Calculated properties

Calculations on ordered Mg0.5Cd1.5PbO4 (R-3m) with r²SCAN (remark: doubtful: it includes the strain energy of another functional's geometry) yield a ΔE_mix vs. Fd-3m Cd2PbO4 and Fd-3m Mg2PbO4 of 25.25 meV/atom.